At the DFT (LDA) level, a neutral rhodium antisite on the lanthanum site (Rh$_{\mathrm{La}}$) in CaLaRh$_2$ (space group P4/mmm) (periodic cell with 32 atoms) shows a D(E) averaged from about 0.4 eV below to about 0.4 eV above E$_F$ of 0.615 states/eV per atom. At the r2SCAN+SOC level, BaCaPt$_3$Cu (space group R3m) shows a D(E) averaged from about 0.4 eV below to about 0.4 eV above E$_F$ of 0.454 states/eV per atom and an enthalpy of mixing ΔH$_{mix}$ from the R$\bar{3}$m end members Ca$_2$Pt$_3$Cu and Ba$_2$Pt$_3$Cu of 44.81 meV/atom. According to hybrid DFT (HSE06), a neutral Ca vacancy in CaY2ZrAs4 (space group P2/m) (32-atom cell) has a D(E) averaged from about 0.4 eV below to about 0.4 eV above E$_F$ of 0.232 states/eV per atom. At the DFT (LDA) level, Li$_9$SiGe$_2$ (space group Immm) shows a D(E) averaged from about 0.4 eV below to about 0.4 eV above E$_F$ of 0.316 states/eV per atom and an enthalpy of mixing ΔH$_{mix}$ from the Fm$\bar{3}$m end members Li$_3$Ge and Li$_3$Si of 0.038 meV/atom. According to HISS, Sc6BiO12 (space group R-3) has a D(E) averaged from about 0.4 eV below to about 0.4 eV above E$_F$ of 0.430 states/eV per atom. At the HSE12 level, substitutional zirconium on the hafnium site (Zr$_{\mathrm{Hf}}$) in VHf$_2$TaC$_4$ (space group R$\bar{3}$m) (on 1 of 8 sublattice sites) shows a D(E) averaged from about 0.4 eV below to about 0.4 eV above E$_F$ of 0.235 states/eV per atom. According to DFT (r2SCAN), a neutral Mo vacancy (site 4 of 4) in TaMo4N5 (space group Amm2) (50-atom cell) has a D(E) averaged from about 0.4 eV below to about 0.4 eV above E$_F$ of 0.429 states/eV per atom. At the hybrid DFT (HSE06) level, substitutional tin on the zinc site (Sn$_{\mathrm{Zn}}$) in Sc$_2$ZnAl$_3$ (space group P6$_3$/mmc) (on 1 of 6 sublattice sites) shows a D(E) averaged from about 0.4 eV below to about 0.4 eV above E$_F$ of 0.523 states/eV per atom. According to DFT-PBEsol, Pt$_9$Ag$_5$Au (space group Cm) has a D(E) averaged from about 0.4 eV below to about 0.4 eV above E$_F$ of 0.848 states/eV per atom and an enthalpy of mixing ΔH$_{mix}$ from the R$\bar{3}$m end members Pt$_3$Au$_2$ and Pt$_3$Ag$_2$ of -4.819 meV/atom. At the HISS level, a neutral magnesium vacancy defect (v$_{\mathrm{Mg}}$) in Mg$_2$Sc$_2$Cu (space group I4/mmm) (periodic cell with 25 atoms) (remark: doubtful: the average over energy may be far from the value at the Fermi level itself, and can even change the other way) shows a D(E) averaged from about 0.4 eV below to about 0.4 eV above E$_F$ of 0.461 states/eV per atom. At the rVV10 level, a neutral selenium vacancy defect (v$_{\mathrm{Se}}$) in NiSe (space group P$\bar{3}$m1) (periodic cell with 36 atoms) shows a D(E) averaged from about 0.4 eV below to about 0.4 eV above E$_F$ of 0.927 states/eV per atom. At the HISS level, substitutional phosphorus on the germanium site (P$_{\mathrm{Ge}}$) (next to 1 Ge, 1 Si and 2 Sn) in Sn$_2$SiGe$_2$ (space group Cm) (dopant: P, 12.5%) shows a D(E) averaged from about 0.4 eV below to about 0.4 eV above E$_F$ of 0.220 states/eV per atom. At the MS-B86bl level, As substituting for S (3-fold site) in Ir3S8 (space group R-3) (1 in 24) shows a D(E) averaged from about 0.4 eV below to about 0.4 eV above E$_F$ of 0.212 states/eV per atom. According to DFT-PBEsol, a neutral rhodium vacancy defect (v$_{\mathrm{Rh}}$) (site 1 of 2) in Rh$_2$Pt (space group Pnma) (periodic cell with 24 atoms) has a D(E) averaged from about 0.4 eV below to about 0.4 eV above E$_F$ of 1.505 states/eV per atom. According to hybrid DFT (HSE06), AgAu2InSb2 (space group P-4m2) has a D(E) averaged from about 0.4 eV below to about 0.4 eV above E$_F$ of 0.304 states/eV per atom. According to hybrid DFT (HSE06), a neutral Ti-on-Al antisite (next to 6 Al, 3 Nb and 3 Ti) in Ti5NbAl2C4 (space group P3m1) (48-atom cell) has a D(E) averaged from about 0.4 eV below to about 0.4 eV above E$_F$ of 0.284 states/eV per atom.